monoclinic NiTeSe (Cm) by r²SCAN+rVV10 => electrons per atom (filled shells, Ni 3d) 8.7, band centre from the Fermi level (filled shells, Ni 3d) -2.74 eV, electrons per atom (filled shells, Te 5s) 1.9, band centre from the Fermi level (filled shells, Te 5s) -11.91 eV, electrons per atom (filled shells, Te 5p) 4.1, band centre from the Fermi level (filled shells, Te 5p) -3.72 eV
tetragonal Mn2FeZn (P4mm) by r2SCAN => electrons per atom (filled shells, Mn 3d) 5.7, band centre from the Fermi level (filled shells, Mn 3d) -2.96 eV, electrons per atom (filled shells, Fe 3d) 6.8, band centre from the Fermi level (filled shells, Fe 3d) -2.73 eV, electrons per atom (filled shells, Zn 3d) 9.9, band centre from the Fermi level (filled shells, Zn 3d) -7.57 eV